DFT results

* Ba₂NPZn (P2₁/m): r²SCAN+rVV10 Bader partial charge averaged over Ba sites 1.34 e, Bader partial charge averaged over Zn sites 0.50 e, Bader partial charge averaged over P sites -1.47 e, Bader partial charge averaged over N sites -1.70 e
* Cu₇Rh₃ (C2/m): r²SCAN interband ε2 at 0.5 eV 105, interband ε2 at 0.75 eV 77, interband ε2 at 1 eV 55, interband ε2 at 1.25 eV 40, interband ε2 at 1.5 eV 31, interband ε2 at 2 eV 20
* BaCa₂Se₃ (P-3m1): r²SCAN+rVV10 pressure derivative of the band gap -47.7 meV/GPa, computed band gap volume deformation potential 2.31 eV, computed direct band gap deformation potential ∂Eg,dir/∂ln V 1.93 eV, bulk modulus under hydrostatic loading 48.3 GPa
* La₈PSn₅ (I-4): r²SCAN La–P nearest-neighbor distance 3.07 angstrom, La–Sn nearest-neighbor distance 3.23 angstrom
* Ag₂CsI₄Tl (I222): HSE06 computed bandgap energy 3.2 eV
* O₂₁S₆Sb₂ (P-1): r²SCAN+rVV10 shifted to the HSE06 gap n∞ 1.75, ε∞ 3.05, real part of the complex refractive index at 589 nm 1.77, static electronic birefringence 0.031, double refraction for 589 nm light 0.035, Abbe number 44
* Ni14ZnSn (P4/mmm): r²SCAN worst-axis ρ0λ 12.2 ×10⁻¹⁶ Ω m², spin polarisation of the current 55 %
* Mg3TiIr4 (P4/mmm): r²SCAN bulk modulus K 182 GPa
* BrF₄Pu₂ (R-3m): r²SCAN+U bare intraband plasma frequency ħω_p 0.37 eV, lowest plasmon energy 0.56 eV, photon-energy span of the clear window above the plasmon 2.41 eV, percentage of solar radiation absorbed by an opaque slab 89 %, daylight transmittance of a 10 nm film 94 %, interband ε2 averaged over 800–2500 nm 0.10
* half-Heusler HfRhSb (F-43m): r²SCAN energy above the convex hull 0.0 meV atom⁻¹, E_coh 5.84 eV atom⁻¹, crystallographic density Dx 10.89 g/cc, SOC-corrected formation energy -1.053 eV atom⁻¹
* Na₂P₂Ra (I4/mmm): r²SCAN+rVV10 computed lowest direct energy gap with spin–orbit effects 0.76 eV
* Sb₃ZnZr₅ (P6₃/mcm): r²SCAN per-atom electron population of the occupied Zr(4d) states 3.4, centre of gravity of the occupied Zr 4d states with respect to the Fermi energy -2.07 eV, per-atom electron population of the occupied Zn(3d) states 9.9, centre of gravity of the occupied Zn 3d states with respect to the Fermi energy -7.49 eV, per-atom electron population of the occupied Sb(5s) states 1.5, centre of gravity of the occupied Sb 5s states with respect to the Fermi energy -10.39 eV
* AgLa₂Si (Amm2): r²SCAN bulk modulus K 57 GPa
* AuCaIn (P-62m): r²SCAN Au–In nearest-neighbor distance 2.86 angstrom, Ca–Au nearest-neighbor distance 3.12 angstrom
* Ge₃Rh₂Sc₃ (Cmcm): r²SCAN per-atom electron population of the occupied Sc(3d) states 1.8, centre of gravity of the occupied Sc 3d states with respect to the Fermi energy -2.03 eV, per-atom electron population of the occupied Rh(4d) states 8.4, centre of gravity of the occupied Rh 4d states with respect to the Fermi energy -2.87 eV, per-atom electron population of the occupied Ge(4s) states 1.4, centre of gravity of the occupied Ge 4s states with respect to the Fermi energy -9.19 eV
* C₄H₅N₃O₄S (P2₁/c): r²SCAN+rVV10 energy separation ΔE to the next valence band 0.00 eV